Calculated properties

Task: estimate the DD-RSH-CAM result for Cd replacing Sb (CdSb) in stibnite antimony sulfide (Pnma) (Wyckoff 4c, CN = 6 (S), d_avg = 2.84 Å).
Answer: distance from the Cd atom to its nearest neighbour, S (charge +1) 2.57 Å, displacement of the Cd atom from the lattice site (charge +1) 0.87 Å, distance from the Cd atom to its nearest neighbour, S (charge -1) 2.56 Å and displacement of the Cd atom from the lattice site (charge -1) 0.50 Å